DFT results

amorphous In2O3, O atom (bonded to 3 In; 3.05 Å from the defect) at an O vacancy holding one H (charge +1; as H on metal; the missing O was bonded to 4 In; nearest metals In at 2.0 Å, In at 2.3 Å, In at 2.4 Å, In at 2.8 Å and In at 4.0 Å) | r²SCAN (remark: not checked against measurements; a learned potential made the glass; without the cell's charged background, about 0.2 eV higher per unit of positive charge; with the core hole its sign may differ) | initial-state contribution to the O 1s binding energy shift from the average over O atoms in the defect-free film -0.56 eV | defect-induced initial-state shift in the O 1s binding energy of the same atom 0.07 eV
monoclinic ZrO2 in P21/c, Sc on Zr's site next to Ta on Zr's site, charge -1, spin 1/2, about C1 symmetry, nucleus: Zr with 7 O at 2.05 to 2.28 Å, 3.45 Å from the atom with the most spin | PBEsol on HSE06 geometries | ∫(ρ↑ − ρ↓) dV over the atom's Voronoi cell 0.021 electrons
wurtzite AlN in P63mc, Si_Al-Mg_Al, charge +1, spin 1/2, about C1 symmetry, nucleus: Mg with 4 N at 1.98 to 2.24 Å, part of the defect, 2.24 Å from the atom with the most spin | DD-PBE0 on HSE06 geometries (remark: the isotropic part lacks core polarization) | ²⁵Mg Fermi contact term a_iso 8.86 MHz | ²⁵Mg axial hyperfine parameter b (A∥ = a + 2b) -1.81 MHz
wurtzite CdSe (P6₃mc) in which In replaces 6.25% of the Cd atoms, a dopant density of 1.1×10²¹ cm⁻³, without spin-orbit coupling, r2SCAN+rVV10 cell size and shape kept as before doping, periodically spaced neutral dopants | TASK on r²SCAN geometries (remark: the same calculation in HSE06 missed its lab check) | Drude effective mass in the c direction of the dopant-free host with the same number of electrons in rigid bands 0.441 m₀ | in-plane (⊥ c) electron optical mass for the rigid-band host at equal carrier concentration 0.492 m₀
a free-standing (001) film of 6 cation layers cut from antipolar orthorhombic (Pbca) HfO2, indexed on a 10.0 × 5.2 × 5.0 Å cell, at +3% biaxial strain, bare | PBEsol on r²SCAN+rVV10 geometries (remark: not checked against measurements; it may have no barrier to the lower form; only metastable) | specific surface energy (mean of both faces, relative to the equally strained crystal) 1.6 J/m^2 | energy relative to the unstrained bulk monoclinic (P21/c) phase 600.2 meV per cation | magnitude of the vacuum-level offset between the two faces 0.00 eV
W in Pm-3n, vacancy-mediated migration of La, substitutional on the W site, paired with V_W | r²SCAN | QTAIM charge of La in the ground-state configuration 1.00 e | magnetic moment of the lanthanum atom in the minimum-energy configuration 0 Bohr magnetons | ground-state relaxation volume 1.6 Å³ | shortest La–W interatomic distance in the most stable configuration 2.71 angstrom
the aqueous cleavage of the Si-C bond of Si(OH)F2-CH2SiH3 (a cluster model of SiC or SiCO) by HF with H3O⁺, 3 further explicit waters, etchant at 1 mol/L, its parts already together, associative path | ωB97M-V/SMD//B3LYP-D4 (remark: this method missed its lab check) | ΔG(separated reactants → reactant complex) at 25 °C 23.0 kJ/mol | free energy of TS1 (Si–F formation with H transfer) relative to the isolated reactants at 25 °C 49.2 kJ/mol | Gibbs energy of the addition intermediate at 25 °C measured from the isolated reactants 33.1 kJ/mol | free energy of the second transition state with respect to the isolated reactants, Si–O bond making, Si–C bond breaking and H transfer, 25 °C 144.3 kJ/mol | Gibbs energy ΔG of the post-reactive complex relative to the reactants at infinite separation (25 °C) -55.9 kJ/mol
amorphous Ga2O3, Ga atom (neighbours O at 1.83, 1.84 and 1.92 Å; H at 1.60 Å; nearest metal Ga at 3.06 Å; 1.6 Å from the defect) at an O vacancy holding two H (charge +2; as one H on metal and a hydroxyl; the missing O was bonded to 3 Ga; nearest metals Ga at 1.9 Å, Ga at 2.3 Å, Ga at 2.5 Å, Ga at 2.7 Å and Ga at 2.9 Å) | HSE06 ΔSCF on r²SCAN geometries (remark: not checked against measurements; a learned potential made the glass; without the cell's charged background, about 0.2 eV higher per unit of positive charge) | Ga 2p core-level binding energy shift relative to the Ga average in the defect-free film -0.37 eV
single I atom bound to the Co/Si-terminated CoSi(100) slab already carrying 13.7 extra Si adatoms per nm², slab area 1.17 × 10⁻¹⁴ cm² per cell | r²SCAN+rVV10//rev-vdW-DF2 (remark: the same calculation in rev-vdW-DF2 missed its lab check on clean surfaces; the slab's lower magnetic state isn't used) | adsorption energy, with more negative values meaning stronger binding -2.67 eV | ΔΔE_ads vs. clean surface (positive = weaker binding) 0.11 eV
Si0.5Ge0.5(100)-(2×1) surface, each dimer atom capped by one F, etch step F(g) → F (on the site's own Ge), with the surface's Ge-Si and Ge-F parted, and Si-F formed (the first reaction of F• near the Ge-Si back bond of (*Si)GeF3; once the site has reacted with 2 F2), at a site where one Ge atom starts bonded to F at 1.70, F at 1.75, F at 1.75, F at 2.28, Si at 2.37 Å, 1.22 nm² cell | r²SCAN+rVV10 (remark: this method missed its lab check on barriers; another bond may react more easily; no saddle was found; one random arrangement of the alloy; semilocal DFT tends to lower or remove radicals' barriers) | reaction barrier with respect to the path's starting point 0.00 eV
interstitial H near the interface of Si3N4 on the polar faces of GaN, 3.7 Å into the GaN from interface 1, the Ga face, (0001), of GaN against Si3N4, bonded to 1 N at charge +1, bonded to 2 Ga at charge -1, Fermi level at the VBM of GaN, against H2 molecules | HISS (remark: one site in one model; the H stays a proton, with its electrons on the stack's own atoms; not checked against measurements) | formation energy for a defect charge of 0 2.55 eV
NiSi in Pnma, randomly placed Rh atoms on Ni sites, 6% of Ni sites, equivalent to 3.1 per 100 total lattice sites | PBEsol | volumetric mass density 6.21 g/cc | (V − V_perfect)/V_perfect at equal number of lattice sites (uncertainty ≥ 0.5 pp) 1.2 %
entrance-channel complex of the gas-phase RuHCl(CO)3 + SiH4 → RuH2(CO)3 + SiH3Cl exchange reaction, S = 0 | ωB97X-D3(BJ) | distance between the Si and Cl atoms that become bonded in the reaction 3.05 angstrom | Mayer bond order of the new Si–Cl bond made by the reaction 0.09
Mo-site-doped 2H-MoTe2 (P63/mmc) with an atomic ratio V/(Mo + V) of 3.12% (4.1×10²⁰ cm⁻³), layered bulk, neutral dopants in a periodic supercell, undoped r2SCAN+rVV10 lattice parameters, without SOC | LAK on r²SCAN+rVV10 geometries (remark: not checked against measurements) | rms hole–defect scattering matrix element of the dopant multiplied by supercell volume Ω, for q = 0.89 Å⁻¹ at 0.13 eV from the valence band maximum 62 eV Å³
reaction Ru(CH3NC(CH3)NCH2)(Me-amd)(CO)2* → Ru(Me-amd)(CO)2* + CH3NC(CH3)NCH2* on Al/Ru-terminated RuAl(110), Me-amd: N,N'-dimethylacetamidinate | harmonic transition-state theory on optB88-vdW//rev-vdW-DF2 (remark: the same calculation in rev-vdW-DF2 missed its lab check on barriers; the barrier may be far too high, as the path may not begin at the reactant's lowest pose) | log10 k_fwd (s⁻¹) at 200 °C 4.1 | log10 k_fwd (s⁻¹) at 300 °C 5.7 | log10 k_fwd (s⁻¹) at 400 °C 6.8 | log₁₀(k_−1/s⁻¹), reverse step, per site with θ = 1 for each reacting adsorbate, T = 300 °C 0.5
gas-phase dissociative ionization e⁻ + GeMe3(SMe) → GeMe3 + SMe⁺ (rearranged) + 2 e⁻ | PBE0-D3(BJ)//ωB97X-D3(BJ) (remark: not checked against measurements) | 0 K thermochemical limit for the reaction 11.33 eV